DFT results

AlMe3 adsorbed on zinc-blende ZnS(110), with one H2S for each top Zn, a third of them split into SH and H, non-dissociative adsorption, θ = 0.82 nm⁻²
functional: r2SCAN+rVV10
remark: not checked against measurements
adsorption energy with respect to half a free trimethylaluminum dimer: -0.40 eV

reduced-density amorphous InGaZnO4 (ρ = 5.24 g cm⁻³), O atom (bonded to 2 In and 1 Ga; to 1 In, 1 Ga and 1 Zn without the defect; 3.19 Å from the defect) at an O vacancy (charge +2; the missing O was bonded to 2 In and 2 Zn; nearest metals In at 2.0 Å, Zn at 2.2 Å, Zn at 2.3 Å, Ga at 3.4 Å and Ga at 3.8 Å)
functional: LAK on r2SCAN geometries
remark: such values missed their lab check; a learned potential made the glass; includes a lasting rearrangement of the glass
C_Q(¹⁷O): 4.00 MHz

gas-phase dissociative electron attachment e⁻ + V(O)Me3 → V(O)Me2 + CH3⁻
functional: ωB97M-V//ωB97X-D3(BJ)
remark: not checked against measurements
Eth (thermochemical, 0 K): 2.28 eV

dissociation of gaseous AsOCl⁺ into AsO and Cl⁺
functional: ωB97M-V//ωB97X-D3(BJ)
remark: not checked against measurements
energy change on dissociation at 0 K: 5.77 eV

gas-phase reaction GaH2F → GaH + HF
functional: transition-state theory on ωB97M(2)//PBE0-D3(BJ)
remark: not checked against measurements
log10 of the high-pressure-limit rate constant in s⁻¹ at 200 °C: -12.8
log10 of the high-pressure-limit rate constant in s⁻¹ at 300 °C: -8.1
log10 of the high-pressure-limit rate constant in s⁻¹ at 400 °C: -4.9

the gas-phase reaction Hf(OMe)4(py) → Hf(OMe)4 + pyridine, py: pyridine
functional: a collision-limit estimate on PBE0-D3(BJ)
remark: not checked against measurements
log10 of an upper bound on the high-pressure rate constant in s⁻¹ at 200 °C: 11.6
log10 of an upper bound on the high-pressure rate constant in s⁻¹ at 300 °C: 12.7

wurtzite GaN, As at the Ga position, neutral defects, 1 × 10²⁰ cm⁻³, directionally averaged
functional: r2SCAN + T-matrix and Boltzmann transport
remark: this method missed its lab check
lattice thermal conductivity at 300 K with a boundary scattering length of 20 nm: 16.1 W/(m K)
lattice thermal conductivity at 300 K with a boundary scattering length of 100 nm: 34.5 W/(m K)
lattice thermal conductivity at 300 K with a boundary scattering length of 1000 nm: 63.6 W/(m K)

intermediate in the aqueous cleavage of the B-F bond of [B(OH)F2-F]⁻ by OH⁻, 3 further explicit waters, etchant at 1 mol/L, dissociative path; at this point: with the bond broken and nothing in its place
functional: B3LYP-D4/C-PCM
remark: continuum solvation is poor at so high a charge
length of the B–F bond to the leaving group: 5.185 Å

bare Mo(110) surface, Zn atom (bonded to 4 Mo of the surface) of the adsorbed product of the step ZnEt* → Zn* + Et* (earlier: ZnEt2 dissociates at its bond to Et), areal coverage of 0.89 per square nanometer
functional: r2SCAN ΔSCF on r2SCAN+rVV10 geometries
remark: not checked against measurements; the product may have lower forms
core-level Zn 2p3/2 binding-energy shift (relative to Zn bonded to 2 C in gaseous ZnEt2, after adding the adsorbate-free surface's work function): -2.72 eV
initial-state part of the Zn 2p3/2 shift (relative to Zn bonded to 2 C in gaseous ZnEt2, after adding the adsorbate-free surface's work function): 0.72 eV
final-state (screening) part of the Zn 2p3/2 shift (relative to Zn bonded to 2 C in gaseous ZnEt2, after adding the adsorbate-free surface's work function): -3.44 eV

the reaction HCl* → Cl* + H* on Si-terminated tetragonal MoSi2(112) precovered with 9.7 F per nm², 1.24 nm² cell
functional: r2SCAN+rVV10//rev-vdW-DF2
remark: the same calculation in rev-vdW-DF2 missed its lab check on clean surfaces' barriers; the surface itself rearranges; may include a further rebuilding of the surface
intrinsic activation energy of the surface step, from the adsorbed reactant: 0.60 eV
change in apparent activation energy relative to the clean surface, both measured from the gas phase: 0.31 eV

bare Ru(0001), (cyclopentadienyl)tris(dimethylamido)hafnium adsorbed, 1.01 nm² cell
functional: rev-vdW-DF2//r2SCAN+rVV10
remark: this method missed its lab check on desorption; crowded by its periodic images
molecular adsorption energy (negative if bound): -2.71 eV

Sc + As system (two neutral atoms in free space), lowest-energy electronic solution found
functional: scalar-relativistic r2SCAN
E(HOMO) at a distance of 0.25 Å: -5.72 eV
E(HOMO) at a distance of 0.3 Å: -4.92 eV
E(HOMO) at a distance of 0.35 Å: -4.70 eV
E(HOMO) at a distance of 0.4 Å: -5.01 eV
E(HOMO) at a distance of 0.45 Å: -4.81 eV
E(HOMO) at a distance of 0.5 Å: -3.96 eV